Calculated properties

| formula | space group | system | theory | result |
|---|---|---|---|---|
| wurtzite CdS | - | -1% uniaxial strain along [0001] | r2SCAN | ΔE vs. the undeformed cell 0.491 meV per atom; longitudinal stress in uniaxial tension (+) or compression (−) -0.622 GPa |
| AgMg2GaS4 | I-42m, #121 | - | r2SCAN | density ρ 3.328 g/cc; average distance from each atom to its closest neighbor 2.360 angstrom; cell length a 5.738 angstrom; c 10.74 angstrom; Mg-site bond length averaged over the 4 nearest neighbours 2.447 angstrom |